At the r²SCAN+rVV10 level, the reaction O-H* + O-SiH(NMe2)2* → (O)2SiH(NMe2)* + HNMe2 (later ligand exchange; following O-H* + SiH(NMe2)3 → O-SiH(NMe2)2* + HNMe2; the grafted Si is bonded to one O of the surface) on (0001)-oriented α-Al2O3 with a hydroxylated surface, 15.3 bridge-bonded OH per nm² (surface cell area 1.37 nm²) shows a Bader charge of the reacting H atom at the transition state of 0.52 e, a Bader charge of the reacting Si atom at the transition state of 3.16 e and a Bader charge of the reacting N atom at the transition state of -1.32 e. According to HSE06, an oxygen-for-phosphorus substitution paired with a magnesium-for-gallium substitution in GaP (charge -1, spin 1/2, about Cs symmetry, nucleus: Ga with 4 P at 2.36 to 2.37 Å, 3.9 Å from the atom with the most spin) (remark: the isotropic part lacks core polarization) has a principal ⁶⁹Ga hyperfine value (smallest in size) of 91.5 MHz, a principal ⁶⁹Ga hyperfine value (middle in size) of 93.3 MHz and a principal ⁶⁹Ga hyperfine value (largest in size) of 106 MHz. At the r²SCAN with a full core hole level, an O atom (neighbours Zn at 1.85 Å (which has 3 O), Zn at 2.03 Å (4 O), Zn at 2.07 Å (4 O), In at 2.18 Å (5 O)) in amorphous In-Ga-Zn-O (In:Ga:Zn = 1:3:6) (non-defective cell, melt-quench realization 8, spectrum broadened by 1 eV, photon energies calibrated using the experimental ZnO peak) (remark: not checked against measurements; a learned potential made the glass) shows a peak cross-section of the O K-edge absorption (1st of 4 peaks) of 0.82 Mb, a peak cross-section of the O K-edge absorption (2nd of 4 peaks) of 0.90 Mb, a peak cross-section of the O K-edge absorption (3rd of 4 peaks) of 0.81 Mb and a peak cross-section of the O K-edge absorption (4th of 4 peaks) of 0.41 Mb. At the r²SCAN+rVV10 level, a wurtzite-type AlN(0001) capacitor with Ti-terminated TiN(111) electrodes at zero bias (8 cation planes thick, rock-salt TiN strained to fit the film, abrupt single-domain model, with 1/3 N added for each outermost cation at its top interface, polarized toward the top interface, planes counted from the interface that the polarization points away from) (remark: not checked against measurements) shows a mean cation Bader charge in cation plane 1 of 2.39 e, a mean cation Bader charge in cation plane 2 of 2.40 e, a mean cation Bader charge in cation plane 3 of 2.40 e, a mean cation Bader charge in cation plane 4 of 2.40 e, a mean cation Bader charge in cation plane 5 of 2.40 e and a mean cation Bader charge in cation plane 6 of 2.40 e. According to r2SCAN, vacancy-mediated migration of potassium in TaC [Fm-3m] (occupying the Ta lattice site, associated with a missing Ta atom) has a Bader charge of K (at the transition state) of 0.58 e, a magnetic moment of K (at the transition state) of 0 μB, a relaxation volume (at the transition state) of 15.2 Å³ and a shortest K-C distance (at the transition state) of 2.36 Å. According to G0W0@ωB97X-D3(BJ)//ωB97X-D3(BJ), gaseous Ta(OEt) (name: ethoxotantalum) (remark: not checked against measurements) has a binding energy of occupied level 1 (counted from the highest, with levels of like energy grouped) of 6.3 eV, a binding energy of occupied level 2 (counted from the highest, with levels of like energy grouped) of 6.5 eV, a binding energy of occupied level 3 (counted from the highest, with levels of like energy grouped) of 7.6 eV, a binding energy of occupied level 4 (counted from the highest, with levels of like energy grouped) of 11.8 eV, a binding energy of occupied level 5 (counted from the highest, with levels of like energy grouped) of 13.9 eV and a binding energy of occupied level 6 (counted from the highest, with levels of like energy grouped) of 14.2 eV. At the r²SCAN+rVV10//rev-vdW-DF2 level, CH3NCH2CH(CH3)O adsorbate on Al/Cu-terminated θ-phase CuAl2(101) (remark: the same calculation in rev-vdW-DF2 missed its lab check) shows a formation energy (against CH4(g), NH3(g), H2O(g) and H2(g)) of 2.06 eV. According to LAK on r²SCAN geometries, an O atom (bonded to 4 In at 2.18 to 2.28 Å) (the higher in coupling of 2 such) in a-InZnO (In:Zn = 5:1) (quenched sample no. 6, free of defects) (remark: such values missed their lab check; a learned potential made the glass) has a quadrupole coupling C_Q of ¹⁷O of 1.84 MHz. According to r2SCAN, a single interstitial Al atom in a-Ta40W35Si25 (starting positions at the largest voids, after relaxation, mean over sites) (remark: not checked against measurements; a learned potential made the glass; an estimate, as the glass settled further at some sites; the glass settled further at some sites) has a solution energy (against bulk Al) of 0.60 eV. At the r2SCAN level, hydrogen at an interstitial site paired with a magnesium-for-gallium substitution in GaAs (q = 0) shows a Bader charge of As (one atom 2.4 Å from the defect's centre) of -0.23 e, a Bader charge of As (one atom 2.6 Å from the defect's centre) of -0.96 e, a Bader charge of As (mean over 2 atoms 2.9 Å from the defect's centre) of -0.99 e, a Bader charge of Ga (mean over 2 atoms 3.7 Å from the defect's centre) of 0.66 e, a Bader charge of Ga (one atom 3.8 Å from the defect's centre) of 0.66 e and a Bader charge of Ga (mean over 2 atoms 3.9 Å from the defect's centre) of 0.67 e. According to HSE06-D3(BJ)//r²SCAN+rVV10, the ligand transfer F* + SnCl4 → Cl* + SnFCl3, which hands Cl to a top Ga atom (originally bonded to 3 F and 2 O) on fluorinated β-Ga2O3(010), with 11.6 F per nm² (1.37 nm² cell) (remark: r2SCAN+rVV10 missed its lab check on barriers; a higher saddle may lie on the way; a lower path may exist; a more strongly bound state lies off this path; the barrier may be largely the molecule's release from another site; the surface is metastable, as it has a lower form) has an overall barrier (largest rise from any state to a later one, desorption included) of 1.37 eV. At the r2SCAN level, the (50-51) twin boundary of WC-structured TaN (remark: a lower structure may exist) shows a radius of the largest interstitial hole, to the nearest nucleus of 2.11 Å. According to r2SCAN, a Ga atom (with a share of the trapped electrons; neighbours O at 1.96, 1.96 and 1.99 Å; nearest metal Zn at 2.32 Å; 2.84 Å from the defect) at interstitial H (charge -1; as a hydroxyl; nearest metals In at 2.6 Å, Ga at 2.8 Å, In at 2.9 Å, Ga at 3.0 Å and In at 3.1 Å) in amorphous In-Ga-Zn oxide (In:Ga:Zn = 2:3:1) (remark: not checked against measurements; a learned potential made the glass; metals trap two of the electrons, and in HSE06 such forms are almost never as stable as charge +1; includes a lasting rearrangement of the glass; without the cell's charged background, about 0.2 eV higher per unit of positive charge; with the core hole its sign may differ) has an initial-state Ga 1s binding-energy shift (relative to its element's mean in the defect-free film) of -0.12 eV and an initial-state Ga 1s binding-energy shift (relative to the same atom without the defect) of -0.27 eV. At the rev-vdW-DF2 level, the reaction Ni(iPr-dad)* → Ni* + iPr-dad* on Al-terminated NiAl(100) (iPr-dad: 1,4-diisopropyl-1,4-diazabutadiene) (remark: this method missed its lab check; the saddle has no imaginary mode on a rigid slab; the barrier may be too low, as DFT didn't follow the whole path; an earlier saddle may be higher) shows an activation barrier from the adsorbed reactant of 0.77 eV. According to r²SCAN ΔSCF, a Ga atom (neighbours O at 1.86, 1.87 and 1.89 Å; H at 1.52 Å; nearest metal Ga at 3.03 Å; 1.52 Å from the defect) at an O vacancy holding one H (charge -1; as H on metal; the missing O was bonded to 3 Ga; nearest metals Ga at 2.0 Å, Ga at 2.0 Å, Ga at 2.6 Å, In at 3.2 Å and Ga at 3.3 Å) in a-InGaO (In:Ga = 1:2) (remark: not checked against measurements; a learned potential made the glass; metals trap two of the electrons, and in HSE06 such forms are almost never as stable as charge +1; without the cell's charged background, about 0.2 eV higher per unit of positive charge) has a core-level Ga 2p binding-energy shift (relative to its element's mean in the defect-free film) of -0.46 eV. According to B3LYP-D4/C-PCM with no outer waters, the [Pt(C2H8N2)2]²⁺ complex in water (square planar, singlet, ligand bound by 4 amine N; ligand, in any protonation state: ethylenediamine) has a bond length from Pt to the ligand's amine N of 2.073 Å. According to RPBE//r²SCAN+rVV10, the ligand transfer F* + SiCl3(CH3) → Cl* + SiFCl2(CH3), which hands Cl to a top La atom (originally bonded to 9 F) on LaF3 (0001) (surface unit cell of 1.33 nm²) (remark: r2SCAN+rVV10 missed its lab check on barriers; other bonds change too) has an activation barrier (from the start of the path) of 0.52 eV, a transition-state energy (relative to the separated reactants) of 0.83 eV, a reverse barrier (from the adsorbed products) of 0.94 eV and an overall barrier (largest rise from any state to a later one, desorption included) of 0.87 eV. According to HSE06//r²SCAN+rVV10, a single Cu adatom on monolayer WS2 (remark: the same calculation in r2SCAN+rVV10 missed its lab check on barriers) has a hopping diffusion barrier in the easiest direction of 0.108 eV. According to HSE06 ΔSCF on r²SCAN+rVV10 geometries, a Si atom (in C3H9Si; bonded to 3 C, and to O of the surface) of reacted SiMe3(NHSiMe3) (split into C3H10NSi (on Hf) and C3H9Si (on O)) on bare, unpassivated (001) surface of the monoclinic polymorph of HfO2 (adsorption density 0.95 nm⁻²) (remark: its lab check passed, but had no case like this; the surface is metastable, as it has a lower form; other products may be lower) has a core-level Si 2p3/2 binding energy (from the vacuum level of the adsorbate-free surface, calibrated to one measured line) of 106.43 eV. According to B3LYP-D4/C-PCM, the third transition state in the aqueous cleavage of the Si-Sb bond of SiF3-SbH2 (a cluster model of antimony-doped silicon) by HF (3 further explicit waters, etchant at 1 mol/L, associative path; at this point: Si-Sb breaks and 2 H transfers) has a Si-Sb distance (bond to the leaving group) of 2.709 Å and a magnitude of the imaginary frequency of 1135 cm-1. At the PBEsol level, the band of the antisymmetric Si-O stretch of O bonded to two Si (2 modes per cell) at the reacting site after the step O-H* + SiPh(OMe)3 → O-SiPh(OMe)2* + MeOH on (101)-oriented alpha-cristobalite SiO2 with 4.9 Q3 Si-OH surface sites per nm² (1.6 nm² supercell) (remark: not checked against measurements; another conformer than in r2SCAN+rVV10; the product may have lower forms) shows an infrared intensity (per cell, field normal to the surface) of 270 km/mol. According to LAK on r²SCAN geometries, an In atom (bonded to 6 O; 3.90 Å from the defect) at an O vacancy holding one H (charge -1; as H on metal; the missing O was bonded to 2 In and 2 Zn; nearest metals Zn at 2.1 Å, Zn at 2.2 Å, In at 2.5 Å, In at 2.5 Å and In at 3.2 Å) in a-InZnO (In:Zn = 2:1) (remark: such values missed their lab check, which had only other elements; a learned potential made the glass; the structure isn't a minimum in HSE06; it may ionize in a larger cell; metals trap two of the electrons, and in HSE06 such forms are almost never as stable as charge +1; includes a lasting rearrangement of the glass) has a quadrupole coupling C_Q of ¹¹⁵In of 183 MHz. At the HISS level, an O vacancy with added N near the interface of Al2O3 on Al0.25Ga0.75N(0001) (1.1 Å into the amorphous Al2O3 from interface 2, the N face, (000-1), of Al0.25Ga0.75N against Al2O3) (remark: one site in one model; the same calculation in HSE06 missed its lab check) shows a transition level above valence band of Al0.25Ga0.75N (+1/0) of 1.22 eV and a transition level above valence band of Al0.25Ga0.75N (0/-1) of 2.60 eV. At the ωB97X-D3(BJ) level, the SiF3CH3 + Al(CH3)3 → SiF2(CH3)2 + Al(CH3)2F ligand-exchange transition state in the gas phase (singlet pathway) shows a magnitude of the imaginary frequency of 102 cm-1, a Si-Al distance (additional bond between the two reactants) of 2.78 Å, a Si-Al Mayer bond order (additional bond between the two reactants) of 0.12 and a total Hirshfeld charge on the first reactant's atoms of -0.15 e.